DFT results

trigonal HfSnS2Se2 (No. 164), under biaxial strain of -1.5% in the (0001) plane by PET-MAD-S 1.6+D3(BJ) (machine-learned potential) -> volume 23.5 Å³ per atom
orthorhombic ordered Sn0.625Si0.375 (No. 38) by N12 -> volume 28.4 Å³ per atom
cubic KNa2P (No. 225) by r²SCAN -> volume 23.1 Å³ per atom
orthorhombic Fe2CoPd (No. 65) by PBEsol -> volume 12.1 Å³ per atom